First-principles data

[LAK on r2SCAN geometries] amorphous InGaZnO4 of low density (4.75 g/cm³), Ga atom (bonded to 5 O; 3.29 Å from the defect) at an O vacancy (charge 0; the missing O was bonded to 2 In and 1 Zn; nearest metals In at 1.8 Å, Zn at 2.2 Å, In at 2.5 Å, Ga at 3.3 Å and In at 3.6 Å) (remark: such values missed their lab check; a learned potential made the glass; includes a lasting rearrangement of the glass): ⁷¹Ga quadrupolar coupling constant C_Q = 12.4 MHz